{"compound": "a-InGaZnO4 at a low density of 4.75 g/cm³", "system": "O atom (neighbours Zn at 1.87 Å (which has 3 O), In at 2.09 Å (5 O), In at 2.10 Å (5 O)), no defects, quench #4, broadening = 1 eV, energy calibrated to expt. ZnO peak", "method": "LAK with a full core hole on r2SCAN geometries", "remark": "not checked against measurements; a learned potential made the glass", "O K-edge XANES peak height (absolute cross section, peak 1 of 4) [Mb]": 0.93, "O K-edge absorption cross section at the 2nd of 4 peaks [Mb]": 0.75, "oxygen K-edge X-ray absorption cross section at peak 3 of 4 [Mb]": 0.61, "O K-edge absorption cross section at the 4th of 4 peaks [Mb]": 0.59}